| crystal | system | theory | remark | result |
|---|---|---|---|---|
| fluorine interstitial (F_i) in a-InGaZnO4 quenched at a rate of 270 K/ps | q = -1, fluoride, d(F–In) = 2.09 Å, 2.26 Å | r2SCAN | a learned potential made the glass | ω_max of the defect (harmonic, host fixed) 415 1/cm; Bader charge of that F -0.79 e |
| one Cl atom replacing one O atom in amorphous Ga-Zn oxide (Ga:Zn atomic ratio 5:1) | charge +1, as a chloride ion, with Cl bonded to Ga at 2.31 Å, Ga at 2.43 Å, Zn at 2.48 Å | r2SCAN | a learned potential made the glass | ω_max of the defect (harmonic, host fixed) 317 1/cm; Bader charge of that Cl -0.65 e |
| O interstitial in 4:1:1 (In:Ga:Zn) amorphous In-Ga-Zn oxide | charge -2, as an oxide ion, with O bonded to Ga at 1.91 Å, In at 2.12 Å, Ga at 2.24 Å, In at 2.25 Å | r2SCAN | a learned potential made the glass | ω_max of the defect (harmonic, host fixed) 553 1/cm; Bader charge of that O -1.31 e |
| one Cl atom replacing one O atom in amorphous In-Ga oxide (In:Ga atomic ratio 3:1) | charge +1, as a chloride ion, with Cl bonded to Ga at 2.46 Å, In at 2.51 Å, Ga at 2.59 Å, In at 2.70 Å | r2SCAN | a learned potential made the glass | ω_max of the defect (harmonic, host fixed) 288 1/cm; Bader charge of that Cl -0.65 e |
| Cl_O in amorphous In-Ga-Zn-O (In:Ga:Zn = 1:3:2) | charge +1, as a chloride ion, with Cl bonded to Zn at 2.28 Å, In at 2.90 Å | r2SCAN | a learned potential made the glass | ω_max of the defect (harmonic, host fixed) 278 1/cm; Bader charge of that Cl -0.67 e |